When lead on the titanium site (PbTi) in Hf1 N1 Ti2 in Cmmm (1 in 18) is calculated with r2SCAN, the N(E) within ~0.4 eV of EF is 0.546 states/eV per atom.
When Cd1 Hg1 Mg2 Se4 in P3m1 is calculated with N12, the theoretical bandgap energy is 0.57 eV.
When arsenic on the germanium site (AsGe) (site 9 of 11) in Ge11 Sn1 in P1 (1 in 33) is calculated with PET-MAD-S 1.6 (machine-learned potential), the substitution energy is 0.43 eV.
When iodine on the tellurium site (ITe) in Pd5 Sc1 Te1 in P4/mmm (1 in 4) is calculated with r2SCAN+SOC, the N(E) within ~0.4 eV of EF is 0.392 states/eV per atom.